Li2TiO3 (space group C2/c) was studied in DD-r2SCANH, where its energy by which the lowest direct gap exceeds the band gap with the DD-r2SCANH functional equals 0.05 eV.
Within r2SCAN, Rb$_2$SbBrCl$_4$ (space group Cm) is found to have an electronic dielectric permittivity ε$_{el}$ (r2SCAN meta-GGA) of 3.00.
SnAu$_2$Hf$_2$ (space group P4$_2$/mnm) was studied in r2SCAN, where its compression modulus equals 141 GPa.
Bi$_4$La$_2$Ca$_3$ (space group P$\bar{3}$m1) was studied in r2SCAN, where its E$_{form}$ equals -1.0 eV/atom.
Within r2SCAN, Sn$_2$GaCsS$_6$ (space group P1) is found to have a volume per atom of 28 A^3/atom.
Al$_3$Cu$_3$Ta$_4$Si$_2$ (space group Amm2) was studied in PBE, where its E$_{form}$ equals -0.3 eV/atom.
Fe$_4$Rb$_2$O$_7$ (space group C2/m) was studied in r2SCAN+U, where its volume per atom equals 13 A^3/atom.
La$_2$O$_2$Cl (space group P4/nmm) was studied in r2SCAN+rVV10, where its mass density equals 5.17 g/cm3, its energy relative to the most stable decomposition products equals 25 meV atom⁻¹, its cohesive energy equals 6.47 eV/atom and its electronic DOS g(E$_F$) equals 0.23 per eV per atom.